First-principles data

Within DD-PBE0 on HSE06 geometries, Sc incorporated on the Zr sublattice neighboring Al incorporated on the Zr sublattice (Sc_Zr–Al_Zr) in monoclinic ZrO2 (charge -1, spin 1/2, about C1 symmetry, nucleus: Sc with 7 O at 2.06 to 2.37 Å, part of the defect, 2.37 Å from the atom with the most spin) (remark: not checked against measurements; this charge is never the stable one) is found to have a nuclear quadrupole coupling constant of ⁴⁵Sc of -17.9 MHz.
Sc incorporated on the Hf sublattice neighboring C incorporated on the O sublattice (Sc_Hf–C_O) in monoclinic HfO2 (P2_1/c) (charge 0, spin 1/2, on the O site with 3 Hf at a mean 2.08 Å, about C1 symmetry, nucleus: Sc with 6 O at 2.11 to 2.22 Å and 1 C at 2.29 Å, part of the defect, 2.29 Å from the atom with the most spin) was studied in DD-PBE0 on HSE06 geometries (remark: not checked against measurements), where its nuclear quadrupole coupling constant of ⁴⁵Sc equals -8.86 MHz.
Within r2SCAN on HSE06 geometries, Sc incorporated on the Hf sublattice neighboring C incorporated on the O sublattice (Sc_Hf–C_O) in HfZrO4 (Pc) (polar orthorhombic phase, Hf and Zr in alternate (001) planes, charge 0, spin 1/2, on the O site with 2 Hf and 1 Zr at a mean 2.11 Å, about C1 symmetry, nucleus: Sc with 6 O at 2.03 to 2.28 Å and 1 C at 2.26 Å, part of the defect, 2.26 Å from the atom with the most spin) (remark: not checked against measurements; this charge is never the stable one) is found to have a nuclear quadrupole coupling constant of ⁴⁵Sc of 24.7 MHz.
Within r2SCAN on HSE06 geometries, Sc incorporated on the Si sublattice neighboring P incorporated on the C sublattice (Sc_Si–P_C) in 4H-SiC (4H polytype, charge +1, spin 1/2, on the quasi-cubic site of C and the quasi-cubic site of Si, about Cs symmetry, nucleus: Sc with 4 C at 2.07 to 2.37 Å and 1 P at 2.43 Å, part of the defect, 2.14 Å from the atom with the most spin) (remark: not checked against measurements) is found to have a nuclear quadrupole coupling constant of ⁴⁵Sc of 14.3 MHz.